optB88-vdW run on Mo5Cu2 [C2/m] finished: N(E) within ~0.2 eV of E_F = 0.739 states/eV per atom
DFT (PBEsol) run on RhAgCu2 [Pmm2] finished: N(E) within ~0.2 eV of E_F = 0.710 states/eV per atom, Voigt–Reuss–Hill shear modulus = 55.29 GPa, Hill-averaged Young's modulus = 150.2 GPa, ν_VRH = 0.359, aggregate compressional wave velocity V_P = 4.884 km/s, isotropic aggregate V_S = 2.292 km/s
MGGAC run on MoRuCo [Amm2] finished: N(E) within ~0.2 eV of E_F = 0.903 states/eV per atom
TM run on UFeAl [P-62m] (remark: doubtful) finished: N(E) within ~0.2 eV of E_F = 1.655 states/eV per atom, spin polarization ratio near the Fermi energy = 42.07 %, largest single-site spin moment (m_max) = 1.446 μ_B
hybrid DFT (HSE06) run on Nb3Ir [Pm-3n], +1.2% biaxial strain in the (111) plane finished: N(E) within ~0.2 eV of E_F = 0.276 states/eV per atom
DFT (PBEsol) run on D022 NbPd3, +2.4% (001) biaxial strain finished: N(E) within ~0.2 eV of E_F = 0.496 states/eV per atom, avg. Fermi velocity v_F = 4.355 10⁵ m/s, strain energy = 15.38 meV atom⁻¹, average in-plane stress (tensile positive) = 6.612 GPa
MS0 run on CoPd3 [Cmmm] (remark: doubtful: the cell isn't fully relaxed) finished: N(E) within ~0.2 eV of E_F = 1.166 states/eV per atom, avg. Fermi velocity v_F = 2.795 10⁵ m/s, spin polarization ratio near the Fermi energy = -69.96 %, largest single-site spin moment (m_max) = 2.282 μ_B; vs measured: CoPd3 (phase not stated): ordered moment = 1.92 μB (for Co, neutron diffraction)
mBEEF run on FeNi5 [Cmmm], on the lattice of FePd5 finished: N(E) within ~0.2 eV of E_F = 0.705 states/eV per atom, spin polarization ratio near the Fermi energy = -58.14 %, largest single-site spin moment (m_max) = 3.385 μ_B
PBEsol+SOC run on LaScSi [I4/mmm] finished: N(E) within ~0.2 eV of E_F = 1.245 states/eV per atom
MVS run on YFe2Ge2 [I4/mmm] finished: N(E) within ~0.2 eV of E_F = 0.672 states/eV per atom, spin polarization ratio near the Fermi energy = -53.46 %, largest single-site spin moment (m_max) = 2.595 μ_B
rMS-RPBEl run on Ti5VSn2O2 [Amm2], under 9 GPa finished: N(E) within ~0.2 eV of E_F = 0.626 states/eV per atom
BLYP run on Sc3Au4 [I4/mmm], constrained to the Sc3Cu4 lattice finished: N(E) within ~0.2 eV of E_F = 0.965 states/eV per atom
hybrid DFT (HSE06) run on ZrNb3Fe [R3m] finished: N(E) within ~0.2 eV of E_F = 0.806 states/eV per atom
DFT-LDA run on Co2NiAg3 [P3m1] finished: N(E) within ~0.2 eV of E_F = 1.069 states/eV per atom, spin polarization ratio near the Fermi energy = -69.48 %, largest single-site spin moment (m_max) = 1.712 μ_B
DFT (PBEsol) run on MgSc3Au2 [P4/mmm] finished: N(E) within ~0.2 eV of E_F = 0.951 states/eV per atom
vdW-DF3-opt2 run on Cu2PbS2Te [Imm2], under 1.5 GPa finished: N(E) within ~0.2 eV of E_F = 0.704 states/eV per atom